Calculated properties

HfO2 [Pca21], N on O's site next to Ta on Hf's site, charge +1, spin 1/2, on the O site with 3 Hf at a mean 2.10 Å, about C1 symmetry, nucleus: Hf with 6 O at 2.03 to 2.24 Å and 1 N at 2.25 Å, 2.25 Å from the atom with the most spin; r2SCAN on HSE06 geometries (remark: hardly checked against measurements for such a metal; the electron may be partly the host's own; the isotropic part lacks core polarization); isotropic hyperfine coupling constant of ¹⁷⁷Hf: -16.5 MHz; axial part (A∥ − A_iso)/2 of the ¹⁷⁷Hf hyperfine tensor: -0.64 MHz